{"formula": "ordered Ga0.5Al1.5O3", "sg": "R-3, rhombohedral", "xc": "r2SCAN", "percent a-axis strain at 1% volumetric strain": 0.32, "percent expansion of the c axis for 1% volume expansion": 0.36}
{"formula": "ThCr2Si2-type Co2LaP2", "sg": "I4/mmm, tetragonal", "xc": "r2SCAN", "percent a-axis strain at 1% volumetric strain": 0.22, "percent expansion of the c axis for 1% volume expansion": 0.56}